Computed values

With RPBE//rev-vdW-DF2, we obtain for the NiSi (011) surface (Pnma, No. 62) (outer planes as cut: Si2/Ni2/Ni2/Si2 at depths of 0.0/0.8/1.1/1.9 Å, axes: 5.2 × 3.4 × 5.6 Å) (remark: not checked against measurements) a surface energy σ of 1.41 J m⁻².